compound; functional; remark; result
Σ3 (112)[1-10] symmetric tilt grain boundary in diamond-cubic Si; r²SCAN; a lower structure may exist; largest interstitial site radius, taken to the nearest atomic centre rather than the atom's surface 3.09 angstrom
the Σ13 (320)[001] symmetric tilt grain boundary in rutile SnO2; r²SCAN; may depend on the cell's size; largest interstitial site radius, taken to the nearest atomic centre rather than the atom's surface 2.30 angstrom
the Σ9 (111)/(-1-15)[1-10] asymmetric tilt grain boundary in fluorite NiSi2; r²SCAN; a lower structure may exist; largest interstitial site radius, taken to the nearest atomic centre rather than the atom's surface 2.44 angstrom
the Σ39 (752)[-111] symmetric tilt grain boundary in CsCl-type RhAl; r²SCAN; -; largest interstitial site radius, taken to the nearest atomic centre rather than the atom's surface 2.11 angstrom
symmetric Σ17 (410) [001] tilt grain boundary in face-centered cubic silver; r²SCAN; -; largest interstitial site radius, taken to the nearest atomic centre rather than the atom's surface 2.34 angstrom
the Σ59 (553)[1-10] symmetric tilt grain boundary in bcc Mo; r²SCAN; -; largest interstitial site radius, taken to the nearest atomic centre rather than the atom's surface 2.14 angstrom
(22-41) twin in MoP (WC prototype); r²SCAN; -; largest interstitial site radius, taken to the nearest atomic centre rather than the atom's surface 2.32 angstrom
asymmetric 53° grain boundary (-3 -15 1)/(-1 -15 3) in C49 ZrSi2; r²SCAN; a lower structure may exist; largest-hole radius (distance to nearest atomic nucleus) 2.37 angstrom
symmetric Σ13 [-111] tilt boundary on (431) planes in CsCl-type IrAl; r²SCAN; -; largest interstitial site radius, taken to the nearest atomic centre rather than the atom's surface 2.07 angstrom
the asymmetric 33.6° grain boundary (-2 -13 5)/(-3 -3 2) (Σ33) in fcc Cu; r²SCAN; -; largest-hole radius (distance to nearest atomic nucleus) 1.97 angstrom
(31-41) twin boundary in hcp Ti; r²SCAN; "r2SCAN puts another bulk phase lower; may depend on the cell's size; the boundary is a wide layer"; largest interstitial site radius, taken to the nearest atomic centre rather than the atom's surface 2.04 angstrom
the Σ3 (22-1)/(001)[1-10] asymmetric tilt grain boundary in fcc Al; r²SCAN; -; largest interstitial site radius, taken to the nearest atomic centre rather than the atom's surface 2.12 angstrom
(0 1 -1)/(-4 5 -1) asymmetric tilt boundary of fcc rhodium with a 49.1° rotation around the common [111] axis; r²SCAN; -; largest-hole radius (distance to nearest atomic nucleus) 2.15 angstrom
asymmetric 74° grain boundary (-2 -8 5)/(6 -2 9) in L10 TiAl; r²SCAN; "a lower structure may exist; without spin, though a magnetic state lies lower"; largest-hole radius (distance to nearest atomic nucleus) 2.26 angstrom
70° (1 -1 0)/(5 -1 -12) asymmetric grain boundary in C11b WSi2; r²SCAN; -; largest-hole radius (distance to nearest atomic nucleus) 2.05 angstrom
the Σ11 (113)[1-10] symmetric tilt grain boundary in CsCl-type RuAl; r²SCAN; -; largest interstitial site radius, taken to the nearest atomic centre rather than the atom's surface 2.13 angstrom
asymmetric 51.7° grain boundary (6 -8 5)/(2 0 -1) (Σ25) in fcc Ir; r²SCAN; -; largest-hole radius (distance to nearest atomic nucleus) 2.25 angstrom
Σ29 (730)[001] symmetric tilt grain boundary in bcc Nb; r²SCAN; may depend on the cell's size; largest interstitial site radius, taken to the nearest atomic centre rather than the atom's surface 2.18 angstrom
Σ3 (111)[1-10] symmetric tilt grain boundary in bcc W; r²SCAN; -; largest interstitial site radius, taken to the nearest atomic centre rather than the atom's surface 2.16 angstrom
(42-63) twin in TaN (WC prototype); r²SCAN; a lower structure may exist; largest interstitial site radius, taken to the nearest atomic centre rather than the atom's surface 2.30 angstrom
the antiphase boundary on (1 1 1) with displacement vector 1/2[1 -1 0] in L12 Al3Lu; r²SCAN; -; largest-hole radius (distance to nearest atomic nucleus) 2.11 angstrom
Σ9 (114)[1-10] symmetric tilt grain boundary in rock-salt ZrN; r²SCAN; -; largest interstitial site radius, taken to the nearest atomic centre rather than the atom's surface 2.23 angstrom
(21-33) TB in WC (WC type); r²SCAN; -; largest interstitial site radius, taken to the nearest atomic centre rather than the atom's surface 2.05 angstrom
(20-21)[1-210] STGB in hcp Hf; r²SCAN; -; largest interstitial site radius, taken to the nearest atomic centre rather than the atom's surface 2.22 angstrom